formula	case	functional	remark	result
CO adsorbed on a diamond (111) slab with each outermost C capped by one H	coverage 1.14 per nm², intact	HSE06-D3//r²SCAN+rVV10	not checked against measurements	E_slab+ads − E_slab − E_ads,free -0.11 eV
Pt(CH3)2(CO)2 adsorbed on Si-terminated PtSi(011) (b < a < c) precovered with 5.7 Cl nm⁻²	1.58 nm² cell	RPBE//rev-vdW-DF2	the same calculation in rev-vdW-DF2 missed its lab check on clean surfaces; the surface itself rearranges	chemisorption or physisorption energy (negative if bound) 0.22 eV
iPrOH adsorbed on bare monoclinic HfO2(001)	coverage 0.95 per nm², intact	ωB97M-V//r²SCAN+rVV10	the surface is metastable, as it has a lower form; at best metastable, as a reacted form is lower in r2SCAN+rVV10; a bond of the surface opens	E_slab+ads − E_slab − E_ads,free -2.33 eV
H-precovered Ir(211) (9.1 H per nm²) with adsorbed H2	1.09 nm² cell	rev-vdW-DF2	this method missed its lab check on clean surfaces	chemisorption or physisorption energy (negative if bound) -0.07 eV
AlI adsorbate on NiAl(100), Al-terminated	-	r²SCAN+rVV10//rev-vdW-DF2	the same calculation in rev-vdW-DF2 missed its lab check	chemisorption or physisorption energy (negative if bound) -3.18 eV; E_form (ref. Al(s), HI(g), H2(g)) -2.32 eV
AlH2(Me-amd) adsorbed on Al/Cu-terminated η2-CuAl(001) (axes b < c < a)	Me-amd: N,N'-dimethylacetamidinate	rev-vdW-DF2	this method missed its lab check	chemisorption or physisorption energy (negative if bound) -2.37 eV; formation energy relative to Al(s), CH4(g), NH3(g) and H2(g) 1.74 eV
Si3H8 on Ni/Si-terminated NiSi(111) with 6.9 preadsorbed Cl atoms/nm²	1.16 nm² cell	optB88-vdW//rev-vdW-DF2	the same calculation in rev-vdW-DF2 missed its lab check on clean surfaces; an adsorbed state may be short-lived	chemisorption or physisorption energy (negative if bound) -0.61 eV
TaCl5 adsorbed on Al-terminated Al3Ta(110) precovered with 7.2 Cl per nm²	1.4 nm² cell	optB88-vdW//rev-vdW-DF2	the same calculation in rev-vdW-DF2 missed its lab check on clean surfaces; the surface itself rearranges; the layer rearranges into a lower form than its reference; may include a further rebuilding of the surface	chemisorption or physisorption energy (negative if bound) -0.86 eV
CH3 adsorbed on Si-terminated MnP-type RhSi(011) (axes b < a < c) precovered with 8.8 CH3 per nm²	1.58 nm² cell	RPBE//rev-vdW-DF2	the same calculation in rev-vdW-DF2 missed its lab check on clean surfaces; the layer rearranges into a lower form than its reference; the search may have missed a lower arrangement of the layer	chemisorption or physisorption energy (negative if bound) -0.43 eV; coverage-induced change in adsorption energy from the clean surface (positive if weaker) 1.82 eV
Si2H6* on Si-terminated NiSi2(111) precovered by CO* at 7.8 nm⁻²	1.15 nm² cell	optB88-vdW//rev-vdW-DF2	the same calculation in rev-vdW-DF2 missed its lab check on clean surfaces; the surface itself rearranges; the layer rearranges into a lower form than its reference; the layer has a lower arrangement that the search missed; the layer is metastable	chemisorption or physisorption energy (negative if bound) -0.63 eV; coverage-induced change in adsorption energy from the clean surface (positive if weaker) -0.20 eV
F-precovered (15.4 atoms/nm²), Si-terminated C54-TiSi2(111) with adsorbed Si3H8	1.36 nm² cell	r²SCAN+rVV10//rev-vdW-DF2	the same calculation in rev-vdW-DF2 missed its lab check on clean surfaces; the surface itself rearranges; the layer rearranges into a lower form than its reference; an adsorbed state may be short-lived; it may split as it lands; the layer has a lower arrangement that the search missed; may include a further rebuilding of the surface	chemisorption or physisorption energy (negative if bound) -0.32 eV
Hf(NEtMe)4 adsorbed on Ge(100)-(2×1), with one OH and one H on each dimer, and every OH on the same side of the row	coverage 0.39 per nm², intact	r²SCAN+rVV10	not checked against measurements; at best metastable, as a reacted form is lower in r2SCAN+rVV10	E_slab+ads − E_slab − E_ads,free -1.29 eV
CoH(PF3)4_ad on the CoSi(100) facet terminated by both Co and Si and already bearing PF3 at a surface density of 2.6 nm⁻²	1.56 nm² cell	rev-vdW-DF2	this method missed its lab check on clean surfaces	chemisorption or physisorption energy (negative if bound) -0.78 eV; coverage-induced change in adsorption energy from the clean surface (positive if weaker) -0.07 eV
NH3 on acac-precovered Ru(10-15) (1.8 acac/nm²)	1.69 nm² cell, acac: acetylacetonate	RPBE//rev-vdW-DF2	the same calculation in rev-vdW-DF2 missed its lab check on clean surfaces	chemisorption or physisorption energy (negative if bound) -0.85 eV
HNMe2 adsorbed on a free monolayer of MoSe2	coverage 0.66 per nm², intact	r²SCAN+rVV10	not checked against measurements	E_slab+ads − E_slab − E_ads,free -0.38 eV
Al(CH3)3 adsorbed on Al-terminated Al3Ti(110) precovered with 3.6 CH3CH(CH3)O per nm²	1.4 nm² cell	RPBE//rev-vdW-DF2	the same calculation in rev-vdW-DF2 missed its lab check on clean surfaces; an adsorbed state may be short-lived	chemisorption or physisorption energy (negative if bound) 0.32 eV